We ran LDA (VWN) on β-gallium selenide and found that its directionally averaged hole effective mass (harmonic mean) is 0.172 m0. In experiments on it, the hole mass is 0.2 m_e (hexagonal, along c).